DFT results

LDA+U predicts that Pb2ZrTiO6 in Pmm2 (under biaxial strain of -0.5% in the (001) plane) has a CBM effective mass of 0.32 m_0. DFT-PBEsol predicts that Sc2TaVO8 in I-4 (under biaxial strain of -1.5% in the (001) plane) has a CBM effective mass of 3.25 m_0. PBEsol+U gives TiGeSi2O8 in P3m1 (remark: doubtful) a CBM effective mass of 1.27 m_0. GFN1-xTB (tight binding) predicts that beta-Si3N4 in P6_3/m has a CBM effective mass of 1.25 m_0. As measured, Si3N4 (amorphous) has an electron mass of 0.5 m_e (film, approximate value). GFN1-xTB (tight binding) predicts that ordered Sn0.2Si0.8C in P3m1 (+4.5% uniaxial deformation along [11-20]) has a CBM effective mass of 0.74 m_0. DFT-PBEsol predicts that Ge3Si3N8 in C2 (+4.5% biaxial strain in the (100) plane) has a CBM effective mass of 0.31 m_0. SCAN gives CsPbCl2Br perovskite in P4/mmm (-2% uniaxial deformation along [100]) a CBM effective mass of 0.21 m_0. DFT-PBE gives 8H-ZnS a CBM effective mass of 0.17 m_0. In experiments on ZnS (hexagonal (C6v)), the electron mass is 0.28 m_e (single crystal). DFT-PBEsol gives ordered NaBr0.75Cl0.25 in Pm-3m (under biaxial strain of +1% in the (001) plane) a CBM effective mass of 0.33 m_0. r2SCAN+D4 gives LiCH3S3 in Pna2_1 (remark: doubtful) a CBM effective mass of 6.25 m_0. DFT-r2SCAN predicts that ordered Zr0.5Ti0.5O2 in Pmmm (under uniaxial strain of +2% in the [001] direction, other dimensions fixed) (remark: doubtful) has a CBM effective mass of 1.17 m_0. DFT (LDA) predicts that Al4P2AsSb in Cm (+3% uniaxial deformation along [010]) has a CBM effective mass of 0.36 m_0. PBE+D3(BJ) gives SnPtS4 in P-3m1 (-1% biaxial strain in the (0001) plane) a CBM effective mass of 0.42 m_0. DFT-r2SCAN predicts that chalcopyrite MgSiAs2 in I-42d has a CBM effective mass of 0.35 m_0. DFT-PBEsol gives ScGaB2N4 in P-42m (under uniaxial strain of +1.6% in the [110] direction, other dimensions fixed) a CBM effective mass of 1.05 m_0. DFT-PBEsol predicts that Rb3As5O9 in P31m has a CBM effective mass of 0.62 m_0.